First-principles data

With HISS + one-dimensional multiphonon theory with HSE06 coupling, we obtain for Cu on the Hf site (CuHf) in monoclinic HfO₂ (net spin 1 μB at charge -2 and 0 μB at charge -3) (remark: other routes probably dominate; such values missed their lab check badly, and real capture can be far faster) a direct multiphonon capture cross-section at 300 K (electron capture at charge -2) of 3.4e-22 cm².